Simulation summary

* Pd_2/α-cristobalite SiO₂(101) with 4.9 single Si–OH groups per nm², before reaction with the surface: r2SCAN+rVV10 (remark: this method missed its lab check) energy of the heaped or upright form less the flat-lying form 0.82 eV
* 4-atom Cu cluster on TiN(111), with a full layer of O in the places of the next N, and H on one O in three, before reaction with the surface: PBEsol (remark: the same calculation in r2SCAN+rVV10 missed its lab check; an idealized termination; the flat form isn't level) energy of the heaped or upright form less the flat-lying form -1.35 eV
* Au_6 cluster on hydroxylated α-Al₂O₃(0001) with 15.3 bridging OH groups per nm², before reaction with the surface: rev-vdW-DF2 (remark: the same calculation in r2SCAN+rVV10 missed its lab check; a larger cell may hold a lower, longer shape; the flat form isn't level) energy of the heaped or upright form less the flat-lying form 0.03 eV
* a 5-atom In cluster on monolayer h-BN, unreacted with the surface: PBEsol (remark: the same calculation in r2SCAN+rVV10 missed its lab check) energy of the heaped or upright form less the flat-lying form -0.01 eV